Computed values

r²SCAN+rVV10//rev-vdW-DF2 run on conversion of adsorbed AlH(CH3)2 and adsorbed RhCl3 into adsorbed AlH(CH3)2Cl and adsorbed RhCl2 on Al/Rh-terminated RhAl(110) (remark: this method puts whole depositions too far uphill; a bond is so stretched that an adsorbate may be little more than its pieces) finished: reaction energy (each species adsorbed separately) = -0.98 eV